DFT results

trigonal Se (P3_121); PBE+D3(BJ); isotropic shear modulus μ (Hill approximation) 18.96 GPa; Hill-averaged Young's modulus 46.25 GPa; C11 35.65 GPa; C12 9.31 GPa; C13 26.79 GPa [experimental value: shear modulus = 6.6 GPa (trigonal gray, polycrystal), Young's modulus = 24 GPa, C11 = 18.7 GPa (hexagonal, single crystal, 300 K), C12 = 7.1 GPa (hexagonal, single crystal, 300 K), C13 = 25.2 GPa (trigonal, single crystal, 298 K)]